Calculated properties

Calculations on HgZn2SeTe2 in P3m1 with r2SCAN yield a computed gap between the highest occupied and lowest unoccupied levels of 0.051 eV.
With DD-RSH-CAM, we obtain for a neutral P monovacancy (site 5 of 7) in Ga6Al2P7Sb in P1 (32-atom supercell) (remark: doubtful: the run may have ended in a false, metastable or unconverged electronic or spin state) a computed gap between the highest occupied and lowest unoccupied levels of 0.000 eV, a total spin moment per cell of 0.500 μB and a largest local magnetic moment (spin contribution) of 0.087 μB.
With N12, we obtain for Hg-site Zr in zinc blende HgTe (sublattice concentration 1/16) (remark: doubtful: the moment doesn't fit the electron count, so bands are partly filled on this k-mesh) a computed gap between the highest occupied and lowest unoccupied levels of 0.000 eV.
With HSE06, we obtain for CsRb2IrO4 in I-4m2 a computed gap between the highest occupied and lowest unoccupied levels of 1.613 eV and a largest local magnetic moment (spin contribution) of 0.805 μB.